{"formula": "silicon carbide", "sg": "P6₃mc, #186", "case": "stacking fault with Zhdanov notation (4,2) on (0001), polytype 4H, Zhdanov numbers along the outward normal of the Si face, one fault per 45 Å", "xc": "TASK on r²SCAN geometries", "remark": "not checked against measurements", "computed band gap of the perfect crystal [eV]": 2.961}
{"formula": "GaN", "sg": "P63mc", "case": "inversion domain boundary of the type IDB* on (10-10), under 2% compressive biaxial strain in the plane, repeated every 31 Å", "xc": "HSE06 on r²SCAN geometries", "remark": "not checked against measurements", "computed band gap of the perfect crystal [eV]": 3.367}